DFT results

At the r2SCAN level, BaCaPdSi3 [Fmmm] shows a Fermi-level DOS projected onto Ba 5d orbitals (per eV per Ba atom) of 0.40, a Fermi-level DOS projected onto Ca 3d orbitals (per eV per Ca atom) of 0.24, a Fermi-level DOS projected onto Pd 4d orbitals (per eV per Pd atom) of 0.23 and a Fermi-level DOS projected onto Si 3p orbitals (per eV per Si atom) of 0.41.

At the r2SCAN level, NiIrSi [Pnma, no. 62] shows an unscreened free-electron (Drude) plasma energy of 3.06 eV, an unscreened plasma energy (minimum over polarisation directions) of 2.76 eV, a position of the lowest plasmon resonance of 23.33 eV, a −ε_1/ε_2 at 633 nm of 0.06, a fraction of incident sunlight absorbed by an opaque specimen of 42 % and a visible light transmittance of a 10 nm film of 22 %.

According to r2SCAN, Hf3ZrRu2 [P4/mmm] has a DOS at E_F of 0.57 per eV per atom.

According to r2SCAN, MgNi4Bi [F-43m] has a magnesium electric field gradient (V_zz) of 0.00 ×10²¹ V/m², a nickel electric field gradient (V_zz) of -4.05 ×10²¹ V/m², a η_Q(Ni) of 0.00, a Ni quadrupolar coupling constant C_Q (absolute value) of 15.9 MHz, a highest ν_NQR(Ni) of 7.93 MHz and a bismuth electric field gradient (V_zz) of 0.00 ×10²¹ V/m².

At the r2SCAN level, Ca6Pd3Pt [P21/m, no. 11] shows a Fermi-level DOS projected onto Ca 3d orbitals (per eV per Ca atom) of 0.30, a Fermi-level DOS projected onto Pd 4d orbitals (per eV per Pd atom) of 0.071 and a Fermi-level DOS projected onto Pt 5d orbitals (per eV per Pt atom) of 0.093.

At the r2SCAN level, Gd2MgIrO6 [P21/c, no. 14] shows a magnetisation μ_0M of 1.29 T.

At the r2SCAN+rVV10 level, Ca3LaY2Te6 [C2/m, no. 12] shows a resistivity–mean free path product along the worst axis of 33.2 ×10⁻¹⁶ Ω m².

At the r2SCAN+rVV10 level, SrAl2Se2S2 [Cccm, no. 66] shows a bulk modulus of 40 GPa.

At the r2SCAN level, La4ScZn5 [P4/mmm, no. 123] shows a Curie–Weiss temperature of 46 K.

According to HSE06, Pb3GeSe4 [R3m, no. 160] has a calculated bandgap of 0.8 eV.

At the r2SCAN+U+rVV10 level, Rb2Fe2I7 [Cm, no. 8] shows an absolute difference between majority- and minority-spin VBM energies of 0.22 eV and an opposite-spin conduction band edge above the CBM of 2.72 eV.

According to r2SCAN, Nb3GaC [Cmcm, no. 63] has a mean atomic volume of 15 Å³ per atom.